Calculated properties

1. reaction Ru(Me-amd)2(CO)2* → Ru(CH3NC(CH3)NCH2)(Me-amd)(CO)2* + H* on Ru(0001) precovered with 5.0 H per nm², 1.59 nm² cell, Me-amd: N,N'-dimethylacetamidinate: rev-vdW-DF2 (remark: the search may have missed a lower arrangement of the layer) C-H distance in the transition state (breaking bond) 1.51 Å, magnitude of the transition state's imaginary frequency (rigid slab) 982 cm-1, net Bader charge on the adsorbate in the transition state -0.98 e, zero-point correction to the forward barrier -0.17 eV
2. α-Al2O3 (R-3c), Ge on Al's site next to a vacancy of Al, charge -1, spin 1/2, about C1 symmetry, nucleus: O with 3 Al at 1.77 to 1.84 Å, 2.7 Å from the atom with the most spin: r2SCAN on HSE06 geometries quadrupole coupling eQVzz/h of ¹⁷O 3.80 MHz, net spin on the atom (in its Voronoi cell) 0.036 electrons
3. Si dangling bond (backed by one Ge, one O and one Si) with added O near the interface of HfO2/SiO2 on Si0.75Ge0.25(001) strained to Si, 0.6 Å into the Si0.75Ge0.25 from interface 1, the upper (001) face of Si0.75Ge0.25 against SiO2: DFT-HSE06 (remark: one site in one model; a lower structure may be missing; the passivant also bonds to other atoms; the defect moves or rebonds away from this site; this method missed its lab check) transition level above valence band of Si0.75Ge0.25 (+1/-1) 0.35 eV
4. low-density non-crystalline InGaZnO₄ (mass density 5.24 g/cm³), O atom (of those within 4 Å) whose 1s level changes most at an O vacancy (charge 0): LAK with a full core hole on r2SCAN geometries (remark: such values missed their lab check; a learned potential made the glass; some sites include a lasting rearrangement of the glass) shift of the centroid of the O K-edge absorption (relative to the same atom without the defect, mean over 17 sites) 0.05 eV, shift of the centroid of the O K-edge absorption (relative to the same atom without the defect, lowest of 17 sites) -0.27 eV, shift of the centroid of the O K-edge absorption (relative to the same atom without the defect, highest of 17 sites) 0.52 eV, scatter (1σ) of the shift of the centroid of the O K-edge absorption (over 17 sites) 0.23 eV, shift of the centroid of the O K-edge absorption (relative to the same atom without the defect, mean over the 4 sites where it's bonded to 1 In and 2 Ga) 0.25 eV, shift of the centroid of the O K-edge absorption (relative to the same atom without the defect, mean over the 3 sites where it's bonded to 1 In, 1 Ga and 1 Zn) -0.01 eV
5. Ir/N/Ir sandwich with fcc (111) leads and an N coverage of 12.1 atoms/nm², listed from the bottom up, close-packed rows parallel, the two leads aligned: DFT-PBEsol (remark: the same calculation in r2SCAN missed its lab check; an idealized interface) work of separation (at the weakest cut) 2.23 J/m²
6. cyclo[C(CH3)(SiCl)CHCHCHCH] adsorbed on Sc/Si-terminated ScSi(010) (axes c < a < b): rev-vdW-DF2 (remark: some starts fell apart, so it may be short-lived) shortest bond from adsorbate Si to surface Si 2.60 Å, shortest bond from adsorbate Si to surface Sc 2.60 Å, shortest bond from adsorbate Cl to surface Sc 2.56 Å, shortest bond from adsorbate C to surface Sc 2.15 Å, shortest bond from adsorbate H to surface Sc 1.96 Å, longest C-C bond length within the adsorbate 1.55 Å
7. (1̄11)-oriented monoclinic HfO₂ after surface hydroxylation (2.3 × 10¹⁴ terminal and 2.3 × 10¹⁴ bridging OH groups/cm²), O atom (in C5MoO5; bonded to C, and to Hf of the surface; one of 2 alike) of the adsorbed product of the step Mo(CO)6 → Mo(CO)5* + CO, coverage 0.76 per nm²: r2SCAN on r2SCAN+rVV10 geometries (remark: the product may have lower forms) Bader charge of O (ground state) -1.22 e, Bader charge of O (with the core hole, counting its charge) -0.74 e, adsorbate's gain of Bader electrons with the core hole (which overstates the charge transfer) 0.15
8. gaseous GeCl3(SMe)⁺, doublet, cation of: trichloro(methanethiolato)germane: ωB97X-D3(BJ) shortest Ge-Cl distance (center to ligand) 2.075 Å, longest Ge-Cl distance (center to ligand) 2.086 Å, Ge-S distance 2.331 Å, smallest Cl-Ge-Cl angle 114 degrees, largest Cl-Ge-Cl angle 115 degrees, smallest Cl-Ge-S angle 103 degrees
9. dication [Fe(C₇H₆N₂)(OH)(H₂O)₄]²⁺ in water, octahedral, sextet, ligand bound by 1 ring N, protonated at ring N; ligand, in any protonation state: benzimidazole: B3LYP-D4/C-PCM with no outer waters highest harmonic wavenumber 3816 cm-1
10. wurtzite GaN with Sr on 4.17% of the cation sites and Hf on 4.17% of the cation sites, stress-free, one quasi-random Ga44Sr2Hf2N48 cell: r2SCAN+rVV10 mean Born effective charge of N (perpendicular to c) -2.68 e, mean Born effective charge of N (along c) -2.83 e
11. gas-phase reaction Fe(CO)4 → Fe(CO)3 + CO: ωB97M(2)//PBE0-D3(BJ) (remark: this method missed its lab check; a ground state's spin is unsure) bond dissociation enthalpy at 298 K 193.3 kJ/mol
12. Al₀.₂₅Ga₀.₇₅N with Si₃N₄ films on its polar faces, N atom (bonded to 3 Si at 1.73 to 1.86 Å; 3.0 Å from the defect's centre; 3.9 Å into the amorphous Si3N4 from the interface at the N face (000-1) of Al0.25Ga0.75N) at an N vacancy (charge +2; spin moment 1 μB; 1.8 Å into the amorphous Si3N4 from the interface at the N face (000-1) of Al0.25Ga0.75N) in a stack: r2SCAN ΔSCF on HSE06 geometries (remark: atoms' shifts narrowly missed their lab check; one small model of the interface; the mean of any spin-split line; includes this model's interface dipole) core-level N 1s binding-energy shift (relative to the mean line inside the Al0.25Ga0.75N without the defect) 1.24 eV
13. reaction (EtCp)* → cyclo[C(CHCH3)CHCHCHCH]* + H* on Ni-terminated δ-Ni2Si(100) (axes b < a < c): r2SCAN+rVV10//rev-vdW-DF2 (remark: not checked against measurements) reaction energy (each species adsorbed separately) -0.08 eV
14. gaseous InMe(OiPr)⁺, singlet, cation of: isopropoxo(methyl)indium: ωB97X-D3(BJ) In-C distance (center to ligand) 2.075 Å, In-O distance 1.897 Å, C-In-O angle 173 degrees
15. one Mg atom in Ta(110) (substitutional site, top surface layer): BEEF-vdW on rescaled rev-vdW-DF2 geometries (remark: the same calculation in rev-vdW-DF2 missed its lab check on pure metals) substitution energy (Mg taken from solid Mg, Ta returned to solid Ta) -0.07 eV, segregation energy (from the like site 4.6 Å deep, negative if this site is favored) -1.14 eV
16. the third transition state in the aqueous cleavage of the Si-O bond of Si(CH3)(OH)2-OSi(OH)3 (a cluster model of a low-k organosilicate) by HF2⁻, 3 further explicit waters, etchant at 1 mol/L, associative path; at this point: Si-O breaks: ωB97M-V/SMD//B3LYP-D4 Si-O Wiberg bond order (bond to the leaving group) 0.21, intrinsic atomic orbital charge on the central Si 1.86 e, intrinsic atomic orbital charge on the leaving O -0.89 e